DFT results

Ge33S67 glass was studied in r²SCAN+rVV10 (remark: a learned potential made the glass), where its mean Born charge of Ge equals 2.49 e and its mean Born charge of S equals -1.23 e.
Ge35Te15S50 glass was studied in r²SCAN+rVV10 (remark: a learned potential made the glass), where its mean Born charge of Ge equals 2.43 e, its mean Born charge of S equals -1.54 e and its mean Born charge of Te equals -0.43 e.
43.1Ta2O5·29.3Bi2O3·27.6TiO2 glass was studied in r²SCAN+rVV10 (remark: a learned potential made the glass), where its mean Born charge of Bi equals 4.49 e, its mean Born charge of O equals -2.61 e, its mean Born charge of Ta equals 6.20 e and its mean Born charge of Ti equals 5.04 e.
Within r²SCAN+rVV10, amorphous Hf72Sr28 oxynitride with 29% N (remark: a learned potential made the glass) is found to have a mean Born charge of Hf of 4.48 e, a mean Born charge of N of -3.02 e, a mean Born charge of O of -2.49 e and a mean Born charge of Sr of 2.62 e.
Within r²SCAN+rVV10, Nb28.57O71.43 glass (remark: a learned potential made the glass; the cells have voids) is found to have a mean Born charge of Nb of 6.33 e and a mean Born charge of O of -2.53 e.
55.2ZrO2·14.9La2O3·16.1SiO2·13.8TiO2 glass was studied in r²SCAN+rVV10 (remark: a learned potential made the glass), where its mean Born charge of La equals 4.28 e, its mean Born charge of O equals -2.43 e, its mean Born charge of Si equals 3.38 e, its mean Born charge of Ti equals 4.63 e and its mean Born charge of Zr equals 4.99 e.
95.8HfO2·4.2Nb2O5 glass was studied in r²SCAN+rVV10 (remark: a learned potential made the glass), where its mean Born charge of Hf equals 5.08 e, its mean Born charge of Nb equals 5.62 e and its mean Born charge of O equals -2.52 e.
Hf0.51Al0.49O0.99N0.51 glass was studied in r²SCAN+rVV10 (remark: a learned potential made the glass), where its mean Born charge of Al equals 2.90 e, its mean Born charge of Hf equals 4.60 e, its mean Born charge of N equals -2.83 e and its mean Born charge of O equals -2.34 e.